DFT results

## Ta₂NbWRu₂ (Cmmm), +1.5% [001] uniaxial strain
PET-OMAD-S (machine-learned potential) results
remark: without LO-TO splitting
highest Γ-point phonon frequency: 227 cm^-1